Simulation summary

Formula, Method, Remark, Result
melt-quenched amorphous 42.9Ga₂O₃-57.1SnO₂ (mol%), r2SCAN+rVV10, a learned potential made the glass; this method failed its lab check; its conductivities tend to be low, Allen-Feldman thermal conductivity (100 K) 0.455 W/(m K); Allen-Feldman thermal conductivity (150 K) 0.614 W/(m K); Allen-Feldman thermal conductivity (200 K) 0.722 W/(m K); Allen-Feldman thermal conductivity (250 K) 0.798 W/(m K); Allen-Feldman thermal conductivity (400 K) 0.918 W/(m K); Allen-Feldman thermal conductivity (500 K) 0.954 W/(m K)
amorphous Si28Sb14Ge12Se46, r2SCAN+rVV10, a learned potential made the glass; this method failed its lab check; its conductivities tend to be low, Allen-Feldman thermal conductivity (600 K) 0.163 W/(m K)
amorphous Sb21In20Ge6Se53, r2SCAN+rVV10, a learned potential made the glass; this method failed its lab check; its conductivities tend to be low, Allen-Feldman thermal conductivity (600 K) 0.208 W/(m K)
amorphous Ge42Sb23Se35, r2SCAN+rVV10, a learned potential made the glass; this method failed its lab check; its conductivities tend to be low, Allen-Feldman thermal conductivity (100 K) 0.166 W/(m K); Allen-Feldman thermal conductivity (150 K) 0.177 W/(m K); Allen-Feldman thermal conductivity (200 K) 0.181 W/(m K); Allen-Feldman thermal conductivity (250 K) 0.183 W/(m K); Allen-Feldman thermal conductivity (400 K) 0.186 W/(m K); Allen-Feldman thermal conductivity (500 K) 0.186 W/(m K)
melt-quenched amorphous Sb₅₂Sn₁₂Te₃₆, r2SCAN+rVV10, a learned potential made the glass; this method failed its lab check; its conductivities tend to be low, Allen-Feldman thermal conductivity (600 K) 0.186 W/(m K)
melt-quenched amorphous 52HfO₂-31ZrO₂-17SiO₂ (mol%), r2SCAN+rVV10, a learned potential made the glass; this method failed its lab check; its conductivities tend to be low, Allen-Feldman thermal conductivity (100 K) 0.392 W/(m K); Allen-Feldman thermal conductivity (150 K) 0.545 W/(m K); Allen-Feldman thermal conductivity (200 K) 0.658 W/(m K); Allen-Feldman thermal conductivity (250 K) 0.739 W/(m K); Allen-Feldman thermal conductivity (400 K) 0.873 W/(m K); Allen-Feldman thermal conductivity (500 K) 0.915 W/(m K)
melt-quenched amorphous La₀.₅Zr₀.₅O₁.₀₆₅N₀.₄₅₇, r2SCAN+rVV10, a learned potential made the glass; this method failed its lab check; its conductivities tend to be low, Allen-Feldman thermal conductivity (600 K) 0.868 W/(m K)
melt-quenched amorphous Hf₀.₉₃La₀.₀₇O₁.₀₈₇N₀.₅₈₅, r2SCAN+rVV10, a learned potential made the glass; this method failed its lab check; its conductivities tend to be low, Allen-Feldman thermal conductivity (100 K) 0.413 W/(m K); Allen-Feldman thermal conductivity (150 K) 0.559 W/(m K); Allen-Feldman thermal conductivity (200 K) 0.671 W/(m K); Allen-Feldman thermal conductivity (250 K) 0.754 W/(m K); Allen-Feldman thermal conductivity (400 K) 0.889 W/(m K); Allen-Feldman thermal conductivity (500 K) 0.931 W/(m K)
amorphous Si56Zr24Al20 oxynitride with 10% N, r2SCAN+rVV10, a learned potential made the glass; this method failed its lab check; its conductivities tend to be low, Allen-Feldman thermal conductivity (100 K) 0.414 W/(m K); Allen-Feldman thermal conductivity (150 K) 0.583 W/(m K); Allen-Feldman thermal conductivity (200 K) 0.702 W/(m K); Allen-Feldman thermal conductivity (250 K) 0.789 W/(m K); Allen-Feldman thermal conductivity (400 K) 0.943 W/(m K); Allen-Feldman thermal conductivity (500 K) 0.997 W/(m K)
amorphous Hf46Zr34Mg12Sr8 oxynitride with 6% N, r2SCAN+rVV10, a learned potential made the glass; this method failed its lab check; its conductivities tend to be low, Allen-Feldman thermal conductivity (100 K) 0.419 W/(m K); Allen-Feldman thermal conductivity (150 K) 0.586 W/(m K); Allen-Feldman thermal conductivity (200 K) 0.708 W/(m K); Allen-Feldman thermal conductivity (250 K) 0.796 W/(m K); Allen-Feldman thermal conductivity (400 K) 0.932 W/(m K); Allen-Feldman thermal conductivity (500 K) 0.974 W/(m K)
melt-quenched amorphous In₆Se₉₄, r2SCAN+rVV10, a learned potential made the glass; this method failed its lab check; its conductivities tend to be low, Allen-Feldman thermal conductivity (100 K) 0.124 W/(m K); Allen-Feldman thermal conductivity (150 K) 0.129 W/(m K); Allen-Feldman thermal conductivity (200 K) 0.131 W/(m K); Allen-Feldman thermal conductivity (250 K) 0.133 W/(m K); Allen-Feldman thermal conductivity (400 K) 0.134 W/(m K); Allen-Feldman thermal conductivity (500 K) 0.134 W/(m K)
melt-quenched amorphous Si₀.₆₉Al₀.₃₁O₀.₉₂₂N₀.₆₁₅, r2SCAN+rVV10, a learned potential made the glass; this method failed its lab check; its conductivities tend to be low, Allen-Feldman thermal conductivity (100 K) 0.481 W/(m K); Allen-Feldman thermal conductivity (150 K) 0.752 W/(m K); Allen-Feldman thermal conductivity (200 K) 0.956 W/(m K); Allen-Feldman thermal conductivity (250 K) 1.11 W/(m K); Allen-Feldman thermal conductivity (400 K) 1.38 W/(m K); Allen-Feldman thermal conductivity (500 K) 1.47 W/(m K)